DFT results

Within MACE-MPA-0 (machine-learned potential), alpha-Ca2SiO4 (space group P-3m1, #164) is found to have an energy difference ΔE with respect to the Pnma phase of 139.3 meV/atom.